{"compound": "CdTe (space group F-43m) doped with 9.0×10²⁰ cm⁻³ Br occupying 6.25% of the Te sublattice", "system": "periodic array of neutral dopants, at the undoped r2SCAN+rVV10 lattice, no spin-orbit coupling", "method": "TASK on r2SCAN geometries", "remark": "the same calculation in HSE06 missed its lab check; the sampled k-points may miss some valleys", "electron optical effective mass [m_e]": 0.424, "ωp (unscreened) [eV]": 1.71}
{"compound": "germanium-doped Zn2SnO4 (P4122) with Ge substituting on 3.12% of Zn sites (7.7×10²⁰ cm⁻³)", "system": "periodic array of neutral dopants, site beside 6 O, at the undoped r2SCAN lattice, site symmetry 2, no spin-orbit coupling", "method": "DFT (r2SCAN)", "remark": "the same calculation in HSE06 missed its lab check; another form is close in energy, and other methods may prefer it", "electron optical effective mass [m_e]": 0.466, "ωp (unscreened) [eV]": 2.14}
{"compound": "BP (F-43m) with 6.25% of the B atoms replaced by Sn (2.7×10²¹ cm⁻³)", "system": "periodic array of neutral dopants, at the undoped r2SCAN lattice, no spin-orbit coupling", "method": "LAK on r2SCAN geometries", "remark": "the same calculation in HSE06 missed its lab check", "electron optical effective mass [m_e]": 0.453, "ωp (unscreened) [eV]": 2.86}
{"compound": "In2O3 (Ia-3) at a substitutional P doping level of 1.9×10²¹/cm³ (6.25% of In positions)", "system": "periodic array of neutral dopants, site beside 6 O, at the undoped r2SCAN lattice, site symmetry 2, no spin-orbit coupling", "method": "TASK on r2SCAN geometries", "remark": "the same calculation in HSE06 missed its lab check; the host is distorted throughout the cell", "electron optical effective mass [m_e]": 0.730, "ωp (unscreened) [eV]": 2.69}